Simulation summary

Calculations on an O atom (in C10H14IrO4; bonded to C and Ir, and to Hf of the surface) of the adsorbed product of the step O-H* + Ir(acac)3 → O-Ir(acac)2* + Hacac on hydroxylated monoclinic HfO2(-111), with 2.3 terminal OH and 2.3 bridging OH per nm² (coverage 0.76 per nm²) with PBEsol ΔSCF on r2SCAN+rVV10 geometries (remark: not checked against measurements; the product may have lower forms) yield a core-level O 1s binding-energy shift (relative to O bonded to C and Ir in gaseous Ir(acac)3) of 0.67 eV.
Calculations on an O atom (bonded to 3 Al at 1.82 to 2.15 Å; 4.8 Å from the defect's centre; 6.5 Å into the amorphous Al2O3 from the interface) at an O vacancy (charge 0; 3.8 Å into the amorphous Al2O3 from the interface) in a stack of Al2O3 on Si(001) with r2SCAN ΔSCF on HSE06 geometries (remark: atoms' shifts narrowly missed their lab check; one small model of the interface; includes a wider rearrangement of the stack; not converged with the cell's size) yield an O 1s binding energy shift with respect to the same atom without the defect of 1.16 eV.
With r2SCAN ΔSCF, we obtain for an O atom (neighbours Zn at 2.09 Å (which has 4 O), In at 2.11 Å (5 O), In at 2.16 Å (5 O), In at 2.21 Å (6 O)) in In-Zn-O in the amorphous phase (In:Zn at. ratio 5:1) (defect-free, quenched sample 6) (remark: not checked against measurements; a learned potential made the glass) an O 1s core-level binding energy shift relative to the O average in the defect-free film of 0.57 eV.
Calculations on a surface O atom (bonded to H and 3 La; donating an H bond to S; 0.7 Å below the adsorbate-free surface's top heavy atom) beside reacted H2S (split into SH (on La) and H (on O)) on hexagonal La2O3(0001) hydroxylated to 10.0 OH groups/nm² (coverage 0.83 per nm²) with PBEsol ΔSCF on r2SCAN+rVV10 geometries (remark: its lab check passed, but had no case like this; one of several forms of this termination; the surface is metastable, as it has a lower form; the substrate's O line converged slowly; other products may be lower; a little less sure, as it converged slowly) yield an O 1s core-level shift with respect to the substrate line of 1.85 eV.
Calculations on an O atom (neighbours Ga at 1.84 Å (which has 4 O), Ga at 1.87 Å (4 O), Ga at 1.95 Å (5 O)) in Ga-Zn-O in the amorphous phase (Ga:Zn at. ratio 2:1) (defect-free, quenched sample 4) with r2SCAN ΔSCF (remark: not checked against measurements; a learned potential made the glass) yield an O 1s core-level binding energy shift relative to the O average in the defect-free film of 0.22 eV.
With LAK ΔSCF on r2SCAN geometries, we obtain for an O atom (bonded to 3 Al at 1.73 to 1.82 Å; 2.7 Å from the defect's centre; 3.8 Å into the amorphous Al2O3 from the electrode's outer plane) at interstitial O (1.9 Å into the amorphous Al2O3 from the electrode's outer plane) in a stack of TiN(001)/a-Al2O3/TiN(001) stack (remark: atoms' shifts narrowly missed their lab check; one small model of the interface; the stack has a lower, rebuilt form; includes a wider rearrangement of the stack; the shift's zero is unsure by a few tenths of an eV) an O 1s core-level shift (CLS) referenced to the average binding energy 3 to 5.5 Å from the metal in amorphous Al2O3 with the defect absent of -0.17 eV.
With PBEsol ΔSCF on r2SCAN geometries, we obtain for Mg on Zr's site next to Mg on Zr's site in monoclinic ZrO2 (space group P21/c) (charge -2, atom: O with 1 O at 1.49 Å, 1 Mg at 2.04 Å and 1 Zr at 2.23 Å, 2.0 Å from the defect) (remark: such values missed their lab check) an O 1s BE shift referenced to the same crystallographic site in the pristine host of 1.73 eV and a ΔE_B(O 1s) relative to the perfect-crystal O site average of 1.51 eV.
Calculations on an O atom (bonded to 3 Al at 1.76 to 1.89 Å; 2.3 Å from the defect's centre; 1.9 Å into the amorphous Al2O3 from the interface) at an O vacancy (charge 0; 0.1 Å into the amorphous Al2O3 from the interface) in a stack of amorphous HfO2 on amorphous Al2O3 with PBEsol ΔSCF on HSE06 geometries (remark: atoms' shifts narrowly missed their lab check; one small model of the interface; a lower structure may be missing) yield an O 1s binding energy shift with respect to the same atom without the defect of -0.36 eV, an initial-state contribution to the O 1s core-level shift relative to the same atom without the defect of -0.02 eV and a final-state term of ΔE_B(O 1s) relative to the same atom in the defect-free model of -0.34 eV.